DFT results

Within r2SCAN, CuRhAsO6 (P-31c) is found to have a theoretical E_g (insulating spin channel) of 2.95 eV.
Sr6Cr9O2S22 (R-3) was studied in r2SCAN, where its theoretical E_g (insulating spin channel) equals 1.48 eV.